DFT results

SrZnOSe (P6$_3$mc) by DFT (r2SCAN) → formation energy -2.01 eV/atom
MgAuPb (F-43m) by DFT (r2SCAN) → formation energy -0.35 eV/atom
CrU$_2$N$_2$ (I4/mmm) by DFT (r2SCAN) → formation energy -1.08 eV/atom
Co$_3$PtN (P6$_3$/mmc) by DFT (r2SCAN) → formation energy 0.19 eV/atom
LaTe2 (P4/nmm) by DFT (PBE) → formation energy -1.40 eV/atom
Mg$_5$N$_2$S$_2$ (P$\bar{3}$m1) by DFT (r2SCAN) → formation energy -1.12 eV/atom
Rb$_3$Pt$_2$Sc$_3$S$_{10}$ (Cm) by r²SCAN+rVV10 → formation energy -1.48 eV/atom
In2ZrBr6 (Fm-3m) by rev-vdW-DF2 → formation energy -1.12 eV/atom
LiBe$_2$H$_5$ (Pmc2$_1$) by DFT (PBE) → formation energy -0.11 eV/atom
beta-lithium iron phosphate by PBE+U → formation energy -2.37 eV/atom [measured: LiFePO4 (triphylite, Pnma): formation enthalpy = -1616 kJ/mol (298 K)]
Zr$_5$FeAl$_2$ (I4/mcm) by DFT (r2SCAN) → formation energy -0.27 eV/atom
Eu$_2$NiBeSi$_2$ (P$\bar{6}$m2) by DFT (r2SCAN) → formation energy -0.50 eV/atom